Computed values

LDA run on Be6Te5O (space group P31m, #157) finished: hole mass (harmonic mean over directions) = 0.355 m_e, shear modulus (Hill average) = 48.66 GPa, Young's modulus (Hill average) = 120.3 GPa, highest zone-centre vibration of the computed cell = 636.9 cm⁻¹, energy of mixing from BeO and BeTe in the P63mc structure = 180.9 meV/atom, Poisson's ratio (Hill average) = 0.236
rVV10 run on Al2Te2ClBr (space group Cm, #8) finished: mean electron mass = 0.33 electron masses
HSE06 run on MnO (manganous oxide) (space group Cmc21, #36) finished: computed band gap = 1.96 eV [expt.: MnO (Fm-3m): band gap = 3.6 eV (298 K)]
PBEsol+SOC run on Mo3WO8 (space group Pm-3m, #221) (remark: doubtful: a missing or small moment may come from starting with too little spin, or none) finished: net moment = 0.49 μB per atom
PET-OMat-S (machine-learned potential) run on BaPbSe2 (space group R-3m, #166) finished: energy of formation = -1.29 eV per atom
HSE06 run on ScZnRhO4 (space group Imma, #74) finished: volume = 11.3 Å³ per atom
HSE06 run on CuAl5O8 (space group F-43m, #216) (remark: doubtful) finished: hole mass (harmonic mean over directions) = 5.876 m_e
rVV10 run on In2Ga2S3Se (space group Cm, #8), +1% biaxial strain parallel to (100) finished: lowest optical phonon at the zone centre (negative if imaginary) = 50.86 cm⁻¹
r2SCAN run on Pb2Si3Ge3 (space group Cm, #8) finished: volume = 25.6 Å³ per atom
LDA run on In2PSb (space group R3m, #160), at 1.5 GPa finished: density of states within about 0.2 eV of the Fermi level = 0.047 states/eV per atom
r2SCAN run on W4ZnGeC2 (space group P-6m2, #187) finished: resistivity from phonons at 300 K (in the basal plane) = 27.82 μΩ cm, resistivity from phonons at 300 K (along c) = 252.0 μΩ cm, electron-phonon coupling constant λ = 0.905, electrons' mean free path at 300 K = 3.145 nm
EAM (force field) run on Pt5Au (space group P4/mmm, #123) finished: volume = 16.0 Å³ per atom
r2SCAN+SOC run on TiNb3C3 (space group R3m) finished: density of states within about 0.2 eV of the Fermi level = 0.548 states/eV per atom
SCAN run on Ti3InN (space group Pmmm), on the lattice of Zr3InN finished: density of states within about 0.2 eV of the Fermi level = 0.796 states/eV per atom
HSE06 run on AlScGa (space group P63/mmc), on the lattice of MgScGa finished: density of states within about 0.2 eV of the Fermi level = 0.564 states/eV per atom
PET-OMat-S (machine-learned potential) run on NaAgLiSb (space group P63mc, #186), +1% biaxial strain parallel to (0001) finished: lowest optical phonon at the zone centre (negative if imaginary) = 23.61 cm⁻¹
r2SCAN run on MgGeP2 (magnesium germanium diphosphide) (space group I-42d, #122) (remark: without LO-TO splitting) finished: top optical phonon = 389 cm⁻¹
PBEsol run on Mn4CN (space group Fdd2, #43) finished: volume = 9.3 Å³ per atom
HSE06 run on TiN (space group P-62m), on the lattice of TiO finished: lowest optical phonon at the zone centre (negative if imaginary) = 202.9 cm⁻¹
MACE-MPA-0 (machine-learned potential) run on Ru3Pt2Ni (space group P4/mmm, #123), -0.75% biaxial strain parallel to (100) (remark: without LO-TO splitting) finished: top optical phonon = 215 cm⁻¹
Stillinger-Weber (force field) run on Zn4SSeTe2 (space group R3m, #160) finished: bulk modulus = 86 GPa
PBEsol run on Cd2Zn3O5 (space group Cm), +1.2% uniaxial strain along [100] (remark: without LO-TO splitting) finished: top optical phonon = 527 cm⁻¹
r2SCAN run on IrPdSi2 (space group Pmc21, #26) finished: computed band gap = 0.00 eV
r2SCAN run on Zn4Al3GaAs4O4 (space group P1) finished: density = 4.892 g/cm³, mean distance to the nearest neighbour = 2.036 Å, lattice constant a = 5.969 Å, lattice constant b = 6.187 Å, lattice constant c = 7.132 Å, mean distance from the Zn site to its 3 nearest neighbours = 2.101 Å